Within PBEsol, a single Ru adatom on two layers of pseudomorphic Ag on Pt(111) (remark: the added element's arrangement is assumed) is found to have a distance to the nearest Ag atom (at the easiest hop's saddle) of 2.59 Å, a height above the clean surface's outermost atom (at the easiest hop's saddle) of 1.98 Å, a Bader charge (at the easiest hop's saddle) of 0.14 e and a magnitude of its Hirshfeld spin moment (at the easiest hop's saddle) of 2.51 μB.